First-principles data

Ga$_2$AlIn$_2$ScN$_6$ (Cm) by PET-OMat-S (machine-learned potential) → speed of sound (shear waves, polycrystal) 3.531 km/s, Θ$_D$ (elastic) 494.4 K
BaCaPt3O8 (R3m) by PBE → speed of sound (shear waves, polycrystal) 2.195 km/s, Θ$_D$ (elastic) 297.9 K
SiC$_3$ (Imm2) by GFN1-xTB (tight binding) → speed of sound (shear waves, polycrystal) 8.072 km/s, Θ$_D$ (elastic) 1310 K
HgZn$_3$Cd$_2$Mg$_2$Te$_8$ (Cm) by PET-MAD-S 1.6 (machine-learned potential) → speed of sound (shear waves, polycrystal) 1.730 km/s, Θ$_D$ (elastic) 181.3 K
ordered CdS<sub>0.25</sub>Te<sub>0.25</sub>Se<sub>0.5</sub> (#6) by LDA → speed of sound (shear waves, polycrystal) 1.687 km/s, Θ$_D$ (elastic) 186.9 K
Nb8CN5 (C222) by PET-OMAD-S (machine-learned potential) → speed of sound (shear waves, polycrystal) 4.061 km/s, Θ$_D$ (elastic) 591.8 K
Ba2SrCo3O6 (C2) by PET-OMat-S (machine-learned potential) → speed of sound (shear waves, polycrystal) 2.327 km/s, Θ$_D$ (elastic) 303.7 K
ordered Sn$_{0.25}$Si$_{0.75}$S$_2$ (C2) by PET-OMAD-S (machine-learned potential) → speed of sound (shear waves, polycrystal) 2.048 km/s, Θ$_D$ (elastic) 236.6 K
ordered Ba<sub>0.5</sub>Sr<sub>0.5</sub>Cd<sub>2</sub>P<sub>2</sub> (#12) by PET-MAD-S 1.6 (machine-learned potential) → speed of sound (shear waves, polycrystal) 2.489 km/s, Θ$_D$ (elastic) 281.7 K
Hf2Sn2TeS3Se4 (P1) by PET-OMat-S (machine-learned potential) → speed of sound (shear waves, polycrystal) 1.100 km/s, Θ$_D$ (elastic) 111.5 K
ordered Hf$_{0.5}$Zr$_{0.5}$B$_2$ (Immm) by PET-MAD-S 1.6 (machine-learned potential) → speed of sound (shear waves, polycrystal) 4.840 km/s, Θ$_D$ (elastic) 731.1 K
Al$_2$GaInO$_6$ (R3) by PBEsol → speed of sound (shear waves, polycrystal) 4.230 km/s, Θ$_D$ (elastic) 656.6 K
Al2AsSb (R3m) by PBE → speed of sound (shear waves, polycrystal) 2.923 km/s, Θ$_D$ (elastic) 323.2 K
Zn$_6$P$_3$I$_2$Br (P31m) by PBEsol → speed of sound (shear waves, polycrystal) 1.785 km/s, Θ$_D$ (elastic) 203.9 K
IrCu$_3$ (Pm$\bar{3}$m) by PET-OMat-S (machine-learned potential) → speed of sound (shear waves, polycrystal) 2.025 km/s, Θ$_D$ (elastic) 292.3 K
LuBiV2O8 (I-4) by MACE-MPA-0 (machine-learned potential) → speed of sound (shear waves, polycrystal) 2.769 km/s, Θ$_D$ (elastic) 399.0 K
Ga2In2AsSb3 (Cm) by PET-OMat-S (machine-learned potential) → speed of sound (shear waves, polycrystal) 2.086 km/s, Θ$_D$ (elastic) 219.0 K
Pt$_3$PdS$_4$ (Fmmm) by PBEsol → speed of sound (shear waves, polycrystal) 1.806 km/s, Θ$_D$ (elastic) 230.9 K
ordered In$_{0.75}$Ga$_{0.25}$N (P$\bar{4}$3m) by PET-MAD-S 1.6 (machine-learned potential) → speed of sound (shear waves, polycrystal) 3.098 km/s, Θ$_D$ (elastic) 423.6 K
AlGa$_3$In$_2$Y$_2$N$_8$ (Pm) by PET-MAD-S 1.6+D3(BJ) (machine-learned potential) → speed of sound (shear waves, polycrystal) 3.107 km/s, Θ$_D$ (elastic) 432.9 K
PtRbCsI$_6$ (F$\bar{4}$3m) by PBEsol → speed of sound (shear waves, polycrystal) 1.039 km/s, Θ$_D$ (elastic) 101.5 K
MgCa$_3$Si$_2$ (Pn$\bar{3}$m) by MACE-MPA-0+D3(BJ) (machine-learned potential) → speed of sound (shear waves, polycrystal) 3.348 km/s, Θ$_D$ (elastic) 369.5 K
Al2In2PAs3 (Pmm2) by PET-OMAD-S (machine-learned potential) → speed of sound (shear waves, polycrystal) 2.555 km/s, Θ$_D$ (elastic) 291.7 K
In$_2$YNa$_3$S$_6$ (C2/m) by PBEsol → speed of sound (shear waves, polycrystal) 2.788 km/s, Θ$_D$ (elastic) 332.9 K
ordered Cs$_{0.5}$Rb$_{1.5}$Se$_3$ (Cm) by MACE-MPA-0 (machine-learned potential) (remark: doubtful: it relaxed to a cell whose proportions differ from the given one's by over 8%) → speed of sound (shear waves, polycrystal) 1.295 km/s, Θ$_D$ (elastic) 128.4 K
Nb$_4$Ta$_2$CN$_2$ (C2) by PET-OMat-S (machine-learned potential) → speed of sound (shear waves, polycrystal) 3.152 km/s, Θ$_D$ (elastic) 437.2 K
AlGa$_2$Zn$_6$BN$_8$ (P1) by PET-OMAD-S+D3(BJ) (machine-learned potential) → speed of sound (shear waves, polycrystal) 2.490 km/s, Θ$_D$ (elastic) 355.9 K
ordered Cs$_{0.25}$K$_{0.75}$Br (Im$\bar{3}$m) by SevenNet-l3i5 (machine-learned potential) → speed of sound (shear waves, polycrystal) 1.424 km/s, Θ$_D$ (elastic) 143.5 K
TiZrHfSiO$_8$ (I$\bar{4}$m2) by PBE → speed of sound (shear waves, polycrystal) 3.636 km/s, Θ$_D$ (elastic) 534.1 K
Al$_2$TiRu$_3$ (P$\bar{3}$m1) by PET-OMat-S (machine-learned potential) → speed of sound (shear waves, polycrystal) 3.368 km/s, Θ$_D$ (elastic) 465.5 K
SnGe2S5O (P1) by MACE-MPA-0+D3(BJ) (machine-learned potential) → speed of sound (shear waves, polycrystal) 2.023 km/s, Θ$_D$ (elastic) 236.8 K
ordered Al$_{1.25}$In$_{0.75}$O$_3$ (P1) by MACE-MPA-0+D3(BJ) (machine-learned potential) → speed of sound (shear waves, polycrystal) 4.243 km/s, Θ$_D$ (elastic) 661.8 K